{"compound": "amorphous form of InGaZnO₄", "system": "O atom (bonded to 2 Ga and 2 Zn at 1.84 to 2.29 Å), quenched sample no. 6, free of defects", "method": "r²SCAN", "remark": "such values missed their lab check; a learned potential made the glass", "¹⁷O quadrupole coupling C_Q (eQV_zz/h) [MHz]": -2.81, "asymmetry parameter of the nuclear quadrupole interaction": 0.71}